Calculations on a full inhibitor layer of benzoic acid (bound by PhCOOH + OH* → C7H5O2* + H2O) on OH-terminated amorphous Al<sub>2</sub>O<sub>3</sub> (7.2 OH nm⁻²) (inhibitor coverage 4.5 nm⁻² (molecules), 1.11 nm² cell) with ωB97M-V//r2SCAN+rVV10 (remark: r2SCAN+rVV10 missed its lab check on layers' densities and losses; one patch of a glass that a learned potential made; the slab has a lower form) yield a total reaction energy of the layer divided by its number of molecules of -0.79 eV and an adsorption reaction energy of the weakest-bound molecule in the layer (negative = exothermic) of -0.86 eV.